DFT results

With r2SCAN, we obtain for La substituting for Sr (site 1 of 2) in Sr8AuN4 (space group R-3m) (1 in 16) a cell length a of 7.709 Å, a lattice parameter c of 21.43 Å, an average bond length at the dopant site (3 nearest neighbors) of 2.398 Å and an atomic volume change ΔΩ/Ω0 of -1.183 %.

Calculations on a ruthenium atom occupying a niobium lattice site in A15 Nb3Si (1 of 24 replaced) with r2SCAN yield a cell length a of 5.080 Å, an average bond length at the dopant site (14 nearest neighbors) of 2.941 Å and an atomic volume change ΔΩ/Ω0 of -1.049 %.

Calculations on a tungsten atom occupying a hafnium lattice site in 1T-hafnium(IV) telluride (1 of 9 replaced) with r²SCAN+rVV10 yield a cell length a of 3.910 Å, a lattice parameter c of 6.808 Å, an average bond length at the dopant site (6 nearest neighbors) of 2.796 Å and an atomic volume change ΔΩ/Ω0 of -2.557 %.

Calculations on a selenium atom occupying a gallium lattice site in 2H-gallium monophosphide (4.17% Se doping) with r2SCAN yield a cell length a of 3.857 Å, a lattice parameter c of 6.365 Å, an average bond length at the dopant site (4 nearest neighbors) of 2.586 Å and an atomic volume change ΔΩ/Ω0 of 1.206 %.

Calculations on a nickel atom occupying an indium lattice site in chalcopyrite copper indium ditelluride (1 of 8 replaced) with r2SCAN yield a cell length a of 6.179 Å, a lattice parameter c of 12.35 Å, an average bond length at the dopant site (4 nearest neighbors) of 2.547 Å and an atomic volume change ΔΩ/Ω0 of -2.829 %.

With r2SCAN, we obtain for Ga substituting for Ni in 2H-BaNiO3 (space group P63/mmc) (1 in 6) a cell length a of 5.655 Å, a lattice parameter c of 4.826 Å, an average bond length at the dopant site (6 nearest neighbors) of 1.985 Å and an atomic volume change ΔΩ/Ω0 of 1.185 %.

Calculations on a zirconium atom occupying a hafnium lattice site (15-fold site) in hexagonal Hf5Si3 (space group P63/mcm) (10% Zr doping) with r2SCAN yield a cell length a of 7.871 Å, a lattice parameter c of 5.491 Å, an average bond length at the dopant site (15 nearest neighbors) of 3.188 Å and an atomic volume change ΔΩ/Ω0 of 0.504 %.

With r²SCAN+rVV10, we obtain for a molybdenum atom occupying a mercury lattice site in cinnabar-type mercury(II) selenide (1 of 12 replaced) a cell length a of 4.178 Å, a lattice parameter c of 9.920 Å, an average bond length at the dopant site (2 nearest neighbors) of 2.592 Å and an atomic volume change ΔΩ/Ω0 of -2.866 %.

With r2SCAN, we obtain for orthorhombic AlCsSe2 (space group Ama2) a cell length a of 6.124 Å, a unit-cell parameter b of 13.13 Å and a lattice parameter c of 7.720 Å.

With PBEsol, we obtain for tetragonal AlAs3Ni12 (space group P4/mmm) a cell length a of 3.532 Å and a lattice parameter c of 14.14 Å.

Calculations on W substituting for Ta in TaFeSi (space group Pnma) (1 in 8) with r2SCAN yield a cell length a of 6.131 Å, a unit-cell parameter b of 3.711 Å, a lattice parameter c of 6.886 Å, an average bond length at the dopant site (16 nearest neighbors) of 2.864 Å and an atomic volume change ΔΩ/Ω0 of -0.795 %.

Calculations on cubic Al2Fe (space group Fd-3m) with r2SCAN yield a cell length a of 10.83 Å.

Calculations on a 2D form of AlGeTe3 with r2SCAN yield a cell length a of 4.026 Å, a unit-cell parameter b of 6.964 Å and a separation of the outermost nuclei along the surface normal of 8.075 Å.

With r2SCAN, we obtain for a magnesium atom occupying a zinc lattice site (site 2 of 3) in orthorhombic Ca5Zn3 (space group Fmmm) (1 of 12 replaced) a cell length a of 11.03 Å, a unit-cell parameter b of 11.05 Å, a lattice parameter c of 15.71 Å, a mean nearest-neighbor distance dNN of the dopant site of 2.670 Å and an atomic volume change ΔΩ/Ω0 of 1.627 %.

With PBEsol, we obtain for a calcium atom occupying a neptunium lattice site in cubic Al3Np (space group Pm-3m) (1 of 8 replaced) (remark: not the ground state) a cell length a of 4.218 Å, an average bond length at the dopant site (12 nearest neighbors) of 2.996 Å and an atomic volume change ΔΩ/Ω0 of 0.387 %.

Calculations on As substituting for Mo in β-MoSi2 (space group P6222) (1 in 9) with r2SCAN yield a cell length a of 4.644 Å, a lattice parameter c of 6.583 Å, an average bond length at the dopant site (10 nearest neighbors) of 2.701 Å and an atomic volume change ΔΩ/Ω0 of 2.671 %.

With r2SCAN, we obtain for monoclinic Si2Sn (space group Pm) a cell length a of 7.138 Å, a unit-cell parameter b of 4.110 Å and a lattice parameter c of 10.04 Å.

Calculations on orthorhombic MoNb2S8V (space group Pmm2) with r²SCAN+D3(BJ) yield a cell length a of 3.266 Å, a unit-cell parameter b of 12.13 Å and a lattice parameter c of 5.649 Å.

With PBEsol, we obtain for tetragonal Co4NiPd2Pt3 (space group P4/mmm) a cell length a of 2.654 Å, a lattice parameter c of 18.24 Å, a mass density of 14.12 g/cm³, an average distance from each atom to its closest neighbor of 2.608 Å and a shortest nearest-neighbor distance of 2.592 Å.

With r2SCAN, we obtain for triclinic AlCo3Si5 (space group P-1) a cell length a of 5.357 Å, a unit-cell parameter b of 6.575 Å and a lattice parameter c of 7.593 Å.

With HSE06, we obtain for triclinic In2SSe3Zn (space group P1) a cell length a of 5.712 Å, a unit-cell parameter b of 5.715 Å and a lattice parameter c of 7.022 Å.

With PBEsol, we obtain for Sc substituting for Y in YCu2Zn3 (space group P6/mmm) (1 in 6) a cell length a of 5.056 Å, a lattice parameter c of 4.117 Å, an average bond length at the dopant site (18 nearest neighbors) of 3.117 Å and an atomic volume change ΔΩ/Ω0 of -0.906 %.

Calculations on ilmenite-type CuO3V (space group R-3) with r2SCAN yield a cell length a of 4.928 Å and a lattice parameter c of 14.06 Å.

Calculations on tetragonal CoGa5 (space group I4/mcm) with r2SCAN yield a cell length a of 6.364 Å and a lattice parameter c of 9.228 Å.